First-principles data

Q: What does vdW-DF2 give for tetragonal MgPdZn2 (P4/mmm, tetragonal)?
A: The electronic density of states near the Fermi level (within about 0.2 eV) is 0.288 states/eV per atom, the average Fermi velocity is 11.03 10⁵ m/s, the ħω_p (directional average) is 8.398 eV, the ab-plane unscreened plasma frequency is 8.766 eV, the c-axis Drude plasma frequency is 7.608 eV and the directionally averaged resistivity–mean free path product is 8.312 10⁻¹⁶ Ω m².

Q: What does r2SCAN give for cubic Mn2CoSn (F-43m, cubic) (+1.2% [111] uniaxial strain)?
A: The electronic density of states near the Fermi level (within about 0.2 eV) is 0.215 states/eV per atom, the average Fermi velocity is 7.975 10⁵ m/s, the degree of spin polarisation around EF is 53.09 %, the highest spin moment of any atom is 3.924 μB, the strain-induced change in total energy is 1.086 meV per atom and the uniaxial stress (+ tensile, − compressive) is 1.992 GPa.

Task: estimate the r2SCAN+rVV10 result for tetragonal OsGaTl (I4mm, tetragonal).
Answer: electronic density of states near the Fermi level (within about 0.2 eV) 0.193 states/eV per atom and average Fermi velocity 4.967 10⁵ m/s

Q: What does HISS+SOC give for Pt2CuLi (Pmmm) (on the lattice of Pt2CuZn)?
A: The electronic density of states near the Fermi level (within about 0.2 eV) is 0.330 states/eV per atom and the average Fermi velocity is 7.771 10⁵ m/s.